Calculated properties

GW (G0W0 from HSE06) predicts that MgAl2GeO6 [P-3m1] (biaxially strained by -2.4% in the (0001) plane) has a calculated band gap of 4.0 eV.

DFT (PBEsol) predicts that Cs2SrF4 [I4/mmm] has a calculated band gap of 5.8 eV.